Simulation summary

FeSCl7 in P21/c by r²SCAN+U+rVV10 → electrons per atom (filled shells, Fe 3d) 5.8, band centre from the valence band top (filled shells, Fe 3d) -4.95 eV, electrons per atom (filled shells, S 3p) 3.2, electrons per atom (filled shells, Cl 3p) 5.3, band centre from the valence band top (filled shells, Cl 3p) -1.72 eV
Rh6CoV3 in P21/m by DFT-r2SCAN → electrons per atom (filled shells, V 3d) 3.8, band centre from the Fermi level (filled shells, V 3d) -2.21 eV, electrons per atom (filled shells, Co 3d) 7.7, band centre from the Fermi level (filled shells, Co 3d) -2.68 eV, electrons per atom (filled shells, Rh 4d) 8.2, band centre from the Fermi level (filled shells, Rh 4d) -3.21 eV
Fe2CeGe2 in I4/mmm by DFT-r2SCAN → resistivity times mean free path along worst axis 53.3 ×10⁻¹⁶ Ω m², spin polarisation of current 3 %
Ga8Mn4Y in I4/mmm by DFT-r2SCAN → nearest neighbours (Mn–Ga) 2.58 Å, nearest neighbours (Y–Ga) 3.00 Å
InNi2Y6 in Immm by DFT-r2SCAN → elastic constant (C11) 93.1 GPa, elastic constant (C12) 39.0 GPa, elastic constant (C13) 48.0 GPa, elastic constant (C22) 95.7 GPa, elastic constant (C23) 36.8 GPa, elastic constant (C33) 98.4 GPa
Ta2CuLaO7Cl in P4/mmm by DFT-r2SCAN → distance to the next valence band of its spin 0.69 eV
CuSbS3 in R-3 by DFT-HSE06 → theoretical band gap 0.87 eV
RhMnO4 in I41md by r²SCAN+U → field gradient Vzz (Mn) 2.32 ×10²¹ V/m², field gradient's asymmetry (Mn) 0.56, quadrupole coupling size (Mn) 18.5 MHz, highest NQR line (Mn) 5.25 MHz, field gradient Vzz (Rh) -7.35 ×10²¹ V/m², field gradient's asymmetry (Rh) 0.21
Sr2Cu4AlGe3 in P-4m2 by DFT-r2SCAN → nearest neighbours (Cu–Ge) 2.47 Å, nearest neighbours (Cu–Al) 2.51 Å, nearest neighbours (Sr–Ge) 3.22 Å
SrFeGe2 in P21/m by DFT-r2SCAN → mean Bader basin volume (Sr) 18.8 Å³, mean Bader basin volume (Fe) 15.6 Å³, mean Bader basin volume (Ge) 24.6 Å³
InAg2Ba5 in I4/mcm by DFT-r2SCAN → field gradient Vzz (Ag) 6.33 ×10²¹ V/m², field gradient's asymmetry (Ag) 0.92, field gradient Vzz (In) 1.31 ×10²¹ V/m², field gradient's asymmetry (In) 0.00, quadrupole coupling size (In) 24.5 MHz, highest NQR line (In) 4.09 MHz
RhCo4Ti5 in P4/mmm by DFT-r2SCAN (remark: metallic, and in good metals electrons carry most of the heat) → bulk over shear modulus 2.01, longitudinal sound speed 6.31 km/s, transverse sound speed 3.45 km/s, mean sound speed 3.85 km/s, Debye temperature 480 K, minimum lattice thermal conductivity 1.3 W/(m K)